Simulation summary

1. ordered Ge0.5Si0.5O2 [C2], -1.5% uniaxial deformation along [001]: HSE06@PBE computed lowest direct bandgap 6.228 eV
2. In2GaAsSb2 [P3m1]: PET-MAD-S 1.6 (machine-learned potential) ΔE_f -0.26 eV/atom
3. GeSSe [Cc], -2% uniaxial deformation along [001]: DFT-PBEsol volume per atom 25.3 Å³ per atom
4. In6Ga2Se5S3 [Pm], (001) biaxial strain, ε = -0.8%: PBE+D3(BJ) electron effective mass 0.12 m_e
5. Hg2Bi [P6/mmm]: DFT-PBE frequency of the lowest Γ-point optical mode (negative values denote imaginary frequencies) -25.90 cm⁻¹
6. Mg2AsI [R3m]: vdW-DF electron effective mass 0.17 m_e
7. Ge2Si3C3Sn2 [R3m], (0001) biaxial strain, ε = +1.6%: MACE-MPA-0 (machine-learned potential) volume per atom 17.5 Å³ per atom
8. KCu2AuO2 [Imm2]: MACE-MPA-0 (machine-learned potential) ΔE_f -0.48 eV/atom
9. trigonal Cs3Sb2Cl9 [P321], (11-20) biaxial strain, ε = -0.75%: DFT-PBE m_h* (harmonic average over directions) 0.958 m_e, ΔE vs. the undeformed cell 0.325 meV atom⁻¹, mean in-plane stress σ_∥ (positive = tensile) -0.134 GPa
10. Hf3ZrS6Se2 [Pm], (001) biaxial strain, ε = +1.5%: PBE+D3(BJ) m_h* (harmonic average over directions) 0.603 m_e, ΔE vs. the undeformed cell 4.576 meV atom⁻¹, mean in-plane stress σ_∥ (positive = tensile) 2.252 GPa
11. hcp Cu, pressurized to 9 GPa: DFT-PBEsol mean density of states in a window of roughly ±0.2 eV centred on E_F 0.313 states/eV per atom
12. CeCuBi [F-43m]: DFT-PBEsol (remark: doubtful) mean density of states in a window of roughly ±0.2 eV centred on E_F 2.320 states/eV per atom, spin polarisation of the electronic states near the Fermi level 27.62 %
13. ordered Hf0.5Ti0.5O2 [I41md], pressurized to 15 GPa: DFT (r2SCAN) electron effective mass 1.84 m_e
14. Fe5CoB6 [Amm2], (100) biaxial strain, ε = +2.4%: DFT-PBE volume per atom 8.2 Å³ per atom
15. rock-salt NaCl [Fm-3m], -1% uniaxial deformation along [001]: revPBE frequency of the lowest Γ-point optical mode (negative values denote imaginary frequencies) 127.1 cm⁻¹
16. MoSe2, sheet, +2.4% uniaxial strain in its plane, at right angles to a shortest lattice vector, other dimensions held: Stillinger-Weber (force field) ΔE vs. the undeformed cell 6.035 meV atom⁻¹, σ_2D (uniaxial, tensile positive) 2.506 N/m